DFT results

Sc$_{3}$Hf$_{3}$TiN$_{8}$ in R$\bar{3}$m, no. 166 by DFT-r2SCAN → E$_{form}$ -1.97 eV atom⁻¹